Simulation summary

Calculations on RuLaCa2O6 (space group P-1, No. 2) with WC (remark: not the ground state; doubtful: it includes the strain energy of another functional's geometry) yield an E_f of -2.49 eV atom⁻¹.
With PBEsol+SOC, we obtain for ScAgCsFrCl6 (space group F-43m, No. 216) an E_f of -1.85 eV atom⁻¹.
With r2SCAN+rVV10, we obtain for AlNi2Zr2Sb (space group I-42d, No. 122) an E_f of -0.77 eV atom⁻¹.
Calculations on AlNbN2 (space group P3m1, No. 156) with rVV10 yield an E_f of -0.98 eV atom⁻¹.
With PBEsol+D3(BJ), we obtain for Au3La3SbP2H3 (space group R3, No. 146) (remark: doubtful: it includes the strain energy of another functional's geometry) an E_f of -0.84 eV atom⁻¹.
With HSE, we obtain for ZnPb3S3Te (space group Pm, No. 6) an E_f of -0.49 eV atom⁻¹.
Calculations on Mg4SiGeO8 (space group F-43m) with MACE-MPA-0+D3(BJ) (machine-learned potential) yield an E_f of -2.79 eV atom⁻¹.
With HSE, we obtain for AlNiRuTi (space group F-43m, No. 216) (remark: doubtful: it includes the strain energy of another functional's geometry) an E_f of -0.80 eV atom⁻¹.
With PET-MAD-S 1.6 (machine-learned potential), we obtain for BeCuAgGeS4 (space group I-4) an E_f of -0.56 eV atom⁻¹.
Calculations on CuRhYLa (space group Amm2, No. 38) with OFR2 (remark: doubtful: it includes the strain energy of another functional's geometry) yield an E_f of -0.49 eV atom⁻¹.
Calculations on Hg3Mg2Zn2Se7 (space group P1) with GGA-PBEsol yield an E_f of -0.61 eV atom⁻¹.
With SCAN+rVV10, we obtain for ScKFr2I6 (space group Fm-3m, No. 225) an E_f of -1.81 eV atom⁻¹.
Calculations on AlCdRhIr (space group F-43m, No. 216) with GGA-PBEsol yield an E_f of -0.38 eV atom⁻¹.
With SCAN+rVV10, we obtain for InGaAl2P2Sb2 (space group P2) an E_f of -0.28 eV atom⁻¹.
Calculations on NbRbTe3 (space group Cmc21, No. 36) with PET-OMat-S (machine-learned potential) yield an E_f of -0.61 eV atom⁻¹.
Calculations on AgCd2GaSeS3 (space group Cm) with r²SCAN yield an E_f of -0.71 eV atom⁻¹.